Simulation summary

## CH3 on Ru(10-15) precovered with C7H11 (2,4-dimethylpentadienyl) at 1.2 per nm², 1.69 nm² cell, dmpd: 2,4-dimethylpentadienyl
rev-vdW-DF2 results
shortest bond from adsorbate C to surface Ru: 2.14 Å
longest C-H bond length within the adsorbate: 1.15 Å